Computed values

Task: estimate the PBEsol result for wurtzite ZnO with Li on 16.7% of the cation sites and In on 16.7% of the cation sites (stress-free, one quasi-random Zn32Li8In8O48 cell) (remark: not checked against measurements; the gap is narrow, which makes responses unsure).
Answer: static dielectric constant in the c-plane, strain-clamped 11.27 and ε_33^S (static) 14.83

Q: What does LDA give for wz-AlN with a cation-site La concentration of 33.3% ((0001) film, biaxial strain ε = +1%, one quasi-random cation arrangement in an Al32La16N48 cell) (remark: not checked against measurements)?
A: The static dielectric constant in the c-plane, strain-clamped is 16.84 and the ε_33^S (static) is 18.64.

Task: estimate the r2SCAN result for wurtzite AlN with Sc on 41.7% of the cation sites ((0001) film at +2% biaxial strain, one quasi-random Al28Sc20N48 cell) (remark: not checked against measurements).
Answer: static dielectric constant in the c-plane, strain-clamped 10.11 and ε_33^S (static) 17.07

Task: estimate the r²SCAN+rVV10 result for wurtzite-type Al0.75Sc0.25N containing Zr at 6.25% of cation sites and charge-balancing cation vacancies at 2.08% of cation sites (σ = 0, single SQS configuration, Al32Sc12Zr3N48).
Answer: static dielectric constant in the c-plane, strain-clamped 9.64 and ε_33^S (static) 15.10

Task: estimate the r2SCAN result for wz-Ga0.75Sc0.25N with a cation-site La concentration of 12.5% (σ = 0, single SQS configuration, Ga30Sc12La6N48) (remark: not checked against measurements).
Answer: static dielectric constant in the c-plane, strain-clamped 12.92 and ε_33^S (static) 16.45

Task: estimate the r²SCAN+rVV10 result for wurtzite ZnO with Al on 12.5% of the cation sites and compensating vacancies on 6.25% of the cation sites (stress-free, one quasi-random Zn39Al6O48 cell) (remark: not checked against measurements).
Answer: static dielectric constant in the c-plane, strain-clamped 8.28 and ε_33^S (static) 9.73

Task: estimate the PBEsol result for wz-AlN with a cation-site La concentration of 8.33% ((0001) film, biaxial strain ε = 0%, one quasi-random cation arrangement in an Al44La4N48 cell) (remark: not checked against measurements).
Answer: static dielectric constant in the c-plane, strain-clamped 10.04 and ε_33^S (static) 12.11

Q: What does HSE06 give for wz-ZnO with a cation-site Mn concentration of 8.33% (σ = 0, single SQS configuration, Zn44Mn4O48) (remark: not checked against measurements)?
A: The static dielectric constant in the c-plane, strain-clamped is 8.17 and the ε_33^S (static) is 9.12.

Task: estimate the LDA result for wz-GaN with a cation-site B concentration of 8.33% ((0001) film, biaxial strain ε = -3%, one quasi-random cation arrangement in a Ga44B4N48 cell) (remark: not checked against measurements).
Answer: static dielectric constant in the c-plane, strain-clamped 9.10 and ε_33^S (static) 10.73

Task: estimate the r2SCAN result for wz-GaN with a cation-site La concentration of 8.33% ((0001) film, biaxial strain ε = -3%, one quasi-random cation arrangement in a Ga44La4N48 cell) (remark: not checked against measurements).
Answer: static dielectric constant in the c-plane, strain-clamped 10.54 and ε_33^S (static) 12.22

Task: estimate the LDA result for wurtzite AlN alloyed with Zn and Ti at 16.7% and 16.7% of the cation sites, respectively ((0001) film, biaxial strain ε = -3%, one quasi-random cation arrangement in an Al32Zn8Ti8N48 cell) (remark: not checked against measurements).
Answer: static dielectric constant in the c-plane, strain-clamped 10.07 and ε_33^S (static) 11.70

Q: What does r²SCAN+rVV10 give for wurtzite-type AlN containing Hf at 6.25% of cation sites and charge-balancing cation vacancies at 2.08% of cation sites ((0001) film, biaxial strain ε = -1%, one quasi-random cation arrangement in an Al44Hf3N48 cell) (remark: not checked against measurements)?
A: The static dielectric constant in the c-plane, strain-clamped is 8.13 and the ε_33^S (static) is 9.80.

Q: What does r²SCAN+rVV10 give for wurtzite ZnO alloyed with Li and B at 8.33% and 8.33% of the cation sites, respectively (σ = 0, single SQS configuration, Zn40Li4B4O48) (remark: not checked against measurements)?
A: The static dielectric constant in the c-plane, strain-clamped is 9.55 and the ε_33^S (static) is 9.60.

Task: estimate the r²SCAN+rVV10 result for wurtzite Al0.67Sc0.33N with Ti on 6.25% of the cation sites and compensating vacancies on 2.08% of the cation sites (stress-free, one quasi-random Al28Sc16Ti3N48 cell).
Answer: static dielectric constant in the c-plane, strain-clamped 10.12 and ε_33^S (static) 17.54

Task: estimate the PBEsol result for wurtzite AlN alloyed with Ca and Si at 4.17% and 4.17% of the cation sites, respectively (σ = 0, single SQS configuration, Al44Ca2Si2N48).
Answer: static dielectric constant in the c-plane, strain-clamped 8.53 and ε_33^S (static) 10.12

Q: What does LDA give for wz-Al0.75Sc0.25N with a cation-site Ga concentration of 16.7% ((0001) film, biaxial strain ε = -1%, one quasi-random cation arrangement in an Al28Sc12Ga8N48 cell) (remark: not checked against measurements)?
A: The static dielectric constant in the c-plane, strain-clamped is 9.56 and the ε_33^S (static) is 11.91.

Task: estimate the PBEsol result for wurtzite GaN alloyed with Zn and Zr at 25% and 25% of the cation sites, respectively (σ = 0, single SQS configuration, Ga24Zn12Zr12N48) (remark: not checked against measurements).
Answer: static dielectric constant in the c-plane, strain-clamped 12.71 and ε_33^S (static) 24.59

Task: estimate the r²SCAN+rVV10 result for wurtzite AlN alloyed with Mg and Ti at 4.17% and 4.17% of the cation sites, respectively (σ = 0, single SQS configuration, Al44Mg2Ti2N48).
Answer: static dielectric constant in the c-plane, strain-clamped 8.10 and ε_33^S (static) 9.79

Task: estimate the HSE06 result for wurtzite Al0.67Sc0.33N with Zn on 6.25% of the cation sites and compensating vacancies on 2.08% of the N sites (stress-free, one quasi-random Al29Sc16Zn3N47 cell).
Answer: static dielectric constant in the c-plane, strain-clamped 9.40 and ε_33^S (static) 13.08

Q: What does r²SCAN+rVV10 give for wurtzite AlN alloyed with Ca and Si at 8.33% and 8.33% of the cation sites, respectively ((0001) film, biaxial strain ε = +3%, one quasi-random cation arrangement in an Al40Ca4Si4N48 cell) (remark: not checked against measurements)?
A: The static dielectric constant in the c-plane, strain-clamped is 9.11 and the ε_33^S (static) is 10.47.

Q: What does PBEsol give for wurtzite AlN alloyed with Li and Hf at 2.08% and 4.17% of the cation sites, respectively (σ = 0, single SQS configuration, Al45Hf2LiN48)?
A: The static dielectric constant in the c-plane, strain-clamped is 8.58 and the ε_33^S (static) is 10.54.

Q: What does r²SCAN+rVV10 give for vacancy-compensated Ca-doped wurtzite AlN (Ca on 12.5% of cation sites, vacancies on 4.17% of N sites) (σ = 0, single SQS configuration, Al42Ca6N46)?
A: The static dielectric constant in the c-plane, strain-clamped is 9.28 and the ε_33^S (static) is 11.29.

Q: What does r²SCAN+rVV10 give for wurtzite GaN alloyed with Li and Hf at 12.5% and 25% of the cation sites, respectively (σ = 0, single SQS configuration, Ga30Hf12Li6N48) (remark: not checked against measurements)?
A: The static dielectric constant in the c-plane, strain-clamped is 10.58 and the ε_33^S (static) is 16.83.

Q: What does HSE06 give for wurtzite Al0.67Sc0.33N alloyed with Mg and Hf at 4.17% and 4.17% of the cation sites, respectively (σ = 0, single SQS configuration, Al28Sc16Hf2Mg2N48)?
A: The static dielectric constant in the c-plane, strain-clamped is 9.40 and the ε_33^S (static) is 13.44.

Task: estimate the HSE06 result for wurtzite Al0.67Sc0.33N with Mg on 4.17% of the cation sites and Si on 4.17% of the cation sites (stress-free, one quasi-random Al28Sc16Si2Mg2N48 cell).
Answer: static dielectric constant in the c-plane, strain-clamped 9.30 and ε_33^S (static) 12.69

Task: estimate the PBEsol result for wurtzite Al0.75Sc0.25N with B on 8.33% of the cation sites ((0001) film at +2% biaxial strain, one quasi-random Al32Sc12B4N48 cell) (remark: not checked against measurements).
Answer: static dielectric constant in the c-plane, strain-clamped 10.56 and ε_33^S (static) 14.57

Q: What does r2SCAN give for wz-AlN with a cation-site Lu concentration of 8.33% ((0001) film, biaxial strain ε = -3%, one quasi-random cation arrangement in an Al44Lu4N48 cell) (remark: not checked against measurements)?
A: The static dielectric constant in the c-plane, strain-clamped is 7.84 and the ε_33^S (static) is 9.28.

Q: What does r2SCAN give for wurtzite AlN alloyed with Zn and Si at 8.33% and 8.33% of the cation sites, respectively ((0001) film, biaxial strain ε = -1%, one quasi-random cation arrangement in an Al40Zn4Si4N48 cell) (remark: not checked against measurements)?
A: The static dielectric constant in the c-plane, strain-clamped is 7.98 and the ε_33^S (static) is 9.40.

Task: estimate the LDA result for wurtzite-type GaN containing Ge at 6.25% of cation sites and charge-balancing cation vacancies at 2.08% of cation sites (σ = 0, single SQS configuration, Ga44Ge3N48) (remark: not checked against measurements).
Answer: static dielectric constant in the c-plane, strain-clamped 9.95 and ε_33^S (static) 10.87

Q: What does LDA give for wurtzite AlN with Zn on 16.7% of the cation sites and Zr on 16.7% of the cation sites (stress-free, one quasi-random Al32Zn8Zr8N48 cell)?
A: The static dielectric constant in the c-plane, strain-clamped is 10.47 and the ε_33^S (static) is 14.53.

Q: What does HSE06 give for w-GaN with mutually compensating cation and nitrogen vacancies (4.17% and 4.17% of the respective sublattices) (variable-cell relaxation to zero stress, Ga46N46 supercell)?
A: The static dielectric constant in the c-plane, strain-clamped is 9.15 and the ε_33^S (static) is 12.01.

Q: What does LDA give for wz-GaN with a cation-site La concentration of 4.17% (σ = 0, single SQS configuration, Ga46La2N48) (remark: not checked against measurements)?
A: The static dielectric constant in the c-plane, strain-clamped is 10.56 and the ε_33^S (static) is 11.67.